Computed values

According to r2SCAN+rVV10, a single F atom on a pristine freestanding h-BN monolayer (permeation TS) (remark: bonds of the sheet break open) has a net spin moment of 1 μB.
At the RPBE level, the hop of a host Si atom into an adjacent Si vacancy in WSi2 (space group I4/mmm) (migration path of 2.58 Å, initial-to-final site vector (0, 0, 0.33) in crystal coordinates) (remark: not checked against measurements) shows an energy barrier of 1.15 eV.
At the HSEsol level, Zn incorporated on the Ge sublattice in tetragonal GeO2 (lowest-energy configuration for each charge state) (remark: the supercell may bias an open shell's anisotropy; not checked against measurements) shows a slope of the formation energy with tensile biaxial strain in the (001) plane (charge 0) of -160 meV/% and a slope of the formation energy with tensile strain under uniaxial stress along [100] (charge 0) of -42 meV/%.
According to r2SCAN ΔSCF on r2SCAN+rVV10 geometries, an F atom (bonded to Si of the surface) of reacted HF (split into F (on Si) and H (on N)) on clean β-Si3N4(10-10) surface (adsorbate coverage of 0.76 per nm²) (remark: its lab check passed, but had no case like this; other products may be lower) has a core-level F 1s binding energy (from the vacuum level of the adsorbate-free surface, calibrated to one measured line) of 692.13 eV.
At the rev-vdW-DF2 level, SiCl4/NiSi(010) (Ni/Si-terminated, axis convention b < a < c) (remark: this method missed its lab check) shows an adsorption energy (negative if bound) of -0.39 eV and a formation energy (against HCl(g), SiH4(g) and H2(g)) of -3.55 eV.
According to CCSD(T)//ωB97X-D3(BJ), dissociative electron ionization of gaseous Li(allyl) to the allyl cation, a neutral lithium atom and 2 electrons (remark: not checked against measurements) has a thermochemical threshold energy at 0 K of 10.25 eV.
According to r2SCAN+rVV10, the added Zr atom (originally bonded to 6 F) carrying 2 NMe2 (the surface has 2 F fewer) on β-ZrF4(100) plus one ZrF4 formula unit (1.54 nm^2 surface supercell) (remark: a state may be metastable) has a Bader charge of the Zr atom of 2.54 e, a total Bader charge of the ligands of -0.86 e, an outward displacement of the Zr atom of 0.07 Å, a length of the Zr atom's shortest bond to the surface of 2.18 Å and a number of the Zr atom's remaining bonds to the surface of 4.
At the RPBE//rev-vdW-DF2 level, the reaction Ru(tmm)(CO)* → Ru(tmm)* + CO* on Al-terminated RuAl(100) (tmm: trimethylenemethane) shows an activation barrier from the adsorbed reactant of 1.60 eV.